Task: estimate the r2SCAN+U shifted to the HSE06 gap result for ZnNiF$_{4}$ (Cmmm, orthorhombic).
Answer: refractive index n$_{a}$ at 589 nm 1.53, refractive index along the b axis at 589 nm 1.54 and refractive index n$_{c}$ at 589 nm 1.56